Simulation summary

* YSc2ZrSb2 (I4mm): HSE12s density of electronic states g(E) within roughly 0.2 eV on either side of the Fermi level 0.664 states/eV per atom